At the DFT-HSE06 level, ScSb3Se6 in #166 (0% unlike-species pairs, R3m ordering) (remark: doubtful: it includes the strain energy of another functional's geometry) shows an energy relative to the R3m order with 17% unlike pairs of 2.748 meV/atom.